## dissociation of adsorbed MoOCl4 into adsorbed MoOCl3 and Cl on H-covered, Si-terminated tetragonal MoSi2(112) (7.3 H nm⁻²), 1.24 nm² surface supercell
harmonic transition-state theory on optB88-vdW//rev-vdW-DF2 results
remark: the same calculation in rev-vdW-DF2 missed its lab check on clean surfaces' barriers; the saddle has no imaginary mode on a rigid slab; the surface itself rearranges; the layer rearranges into a higher form than its reference, and a lower one may exist; any barrier to entering the layer is left out; may be too fast, as any rise to the separated fragments isn't counted
decadic logarithm of the reactive sticking coefficient at 300 °C in the absence of blocking by the layer: 0.0

## wurtzite gallium nitride in #186, v_Ga-Si_Ga associate, spin magnetic moments of 2 and 1 μB in charge states 0 and -1, respectively
HSE06 hybrid DFT results
remark: the spin is unsure
(−/0) level relative to the valence band maximum: 1.48 eV
(−/0) level's depth below the conduction band minimum: 1.73 eV

## GaSb (F-43m) with Si on 3.12% of the Sb sites (5.5×10²⁰ cm⁻³), periodic array of neutral dopants, at the undoped r2SCAN+rVV10 lattice, no spin-orbit coupling
LAK on r2SCAN geometries results
remark: not checked against measurements
distance of EF below the VB edge (undoped host, equal number of holes, jellium countercharge): 0.254 eV

## InAlP2 (P-4m2) with C on 6.25% of the Al sites (6.8×10²⁰ cm⁻³), ordered alloy, periodic array of neutral dopants, at the undoped r2SCAN lattice, site symmetry m, no spin-orbit coupling
LAK on r2SCAN geometries results
remark: not checked against measurements; another form is close in energy, and other methods may prefer it
calculated first moment of the minority-spin C p-derived in-gap band, measured from the VBM: 1.57 eV
calculated E_min − E_VBM of the minority-spin C p in-gap band: 1.52 eV
calculated top of the minority-spin C p impurity band in the band gap, measured from the valence band maximum: 1.63 eV
filling fraction of the minority-spin C p state in the bandgap: 0.0 %
minority-spin C p gap-level weight on C: 35 %

## gaseous Mo(CH2CHCH2)3(N(CH3)2)
ωB97X-D3(BJ) results
electric dipole magnitude: 0.82 D

## atomic F overlayer on the Si-terminated (021) facet of ZrSi2, axes c < a < b, 4.9 F atoms/nm²
BEEF-vdW on rescaled rev-vdW-DF2 geometries results
remark: the same calculation in rev-vdW-DF2 missed its lab check on pure metals
mean adsorption energy per F atom, F taken from gaseous HF minus ½ H2, negative if exothermic: -1.30 eV

## interstitial H near the a-La2O3/a-SiO2 interface, distance to interface 2 = 1.8 Å, in a-La2O3, CN(O) = 1 at q = +1, CN(La) = 3 at q = -1, EF - E_VBM(a-La2O3) = 0, μ referenced to H2 molecules
HSE06 hybrid DFT results
remark: one site in one model; the H stays a proton, with its electrons on the stack's own atoms; not converged with the cell's size; not checked against measurements
defect formation energy E_f for q = 0: 1.13 eV

## OH-terminated α-cristobalite SiO2(101) with 4.9 single Si-OH groups per nm², band of the bend of OH bonded to Si (mixed with the Si-O stretch of OH bonded to Si; one mode per cell) at the reacting site before the step O-HfCl3* + MeOH → O-HfCl2(OMe)* + HCl (earlier: HfCl4 binds at O-H and loses Cl as HCl), 1.6 nm² supercell
r2SCAN+rVV10 results
remark: such values missed their lab check in r2SCAN+rVV10
harmonic wavenumber: 911 1/cm